Computed values

[r²SCAN] Al2Cu2Sr (space group No. 139): plasma energy = 6.03 eV, Fermi-surface rms average of v_F = 7.39 ×10⁵ m/s, ρ_0 × λ = 10.4 ×10⁻¹⁶ Ω m², minimum plasma energy ħω_p = 4.81 eV, ω_p,max = 6.56 eV, product of resistivity and electron mean free path along the most favourable axis = 8.81 ×10⁻¹⁶ Ω m²
[r²SCAN] Ga3SiSr2Zn4 (space group No. 115): plasma energy = 5.38 eV, Fermi-surface rms average of v_F = 8.09 ×10⁵ m/s, ρ_0 × λ = 14.3 ×10⁻¹⁶ Ω m², minimum plasma energy ħω_p = 3.97 eV, ω_p,max = 5.96 eV, product of resistivity and electron mean free path along the most favourable axis = 11.6 ×10⁻¹⁶ Ω m²
[r²SCAN] MoRu2Zn (space group Fm-3m): plasma energy = 3.09 eV, Fermi-surface rms average of v_F = 5.10 ×10⁵ m/s, ρ_0 × λ = 26.8 ×10⁻¹⁶ Ω m²
[r²SCAN] As2PSbTi4 (space group No. 164): plasma energy = 2.32 eV, Fermi-surface rms average of v_F = 2.49 ×10⁵ m/s, ρ_0 × λ = 25.2 ×10⁻¹⁶ Ω m², minimum plasma energy ħω_p = 1.19 eV, ω_p,max = 2.71 eV, product of resistivity and electron mean free path along the most favourable axis = 19.1 ×10⁻¹⁶ Ω m²
[r²SCAN] Ba2BiSn3Zn4 (space group No. 115): plasma energy = 4.08 eV, Fermi-surface rms average of v_F = 8.66 ×10⁵ m/s, ρ_0 × λ = 29.9 ×10⁻¹⁶ Ω m², minimum plasma energy ħω_p = 1.29 eV, ω_p,max = 4.92 eV, product of resistivity and electron mean free path along the most favourable axis = 21.4 ×10⁻¹⁶ Ω m²
[r²SCAN] CuNb2P (space group No. 11): plasma energy = 2.47 eV, Fermi-surface rms average of v_F = 3.32 ×10⁵ m/s, ρ_0 × λ = 29.6 ×10⁻¹⁶ Ω m², minimum plasma energy ħω_p = 2.13 eV, ω_p,max = 2.71 eV, product of resistivity and electron mean free path along the most favourable axis = 27.0 ×10⁻¹⁶ Ω m²
[r²SCAN+rVV10] LiRbSe2Tl (space group No. 12): plasma energy = 2.96 eV, Fermi-surface rms average of v_F = 10.4 ×10⁵ m/s, ρ_0 × λ = 58.5 ×10⁻¹⁶ Ω m², minimum plasma energy ħω_p = 0.11 eV, ω_p,max = 5.11 eV, product of resistivity and electron mean free path along the most favourable axis = 19.5 ×10⁻¹⁶ Ω m²
[r²SCAN] BaRh3Pb6 (space group Cmcm): plasma energy = 3.11 eV, Fermi-surface rms average of v_F = 4.78 ×10⁵ m/s, ρ_0 × λ = 26.3 ×10⁻¹⁶ Ω m², minimum plasma energy ħω_p = 1.24 eV, ω_p,max = 4.37 eV, product of resistivity and electron mean free path along the most favourable axis = 14.0 ×10⁻¹⁶ Ω m²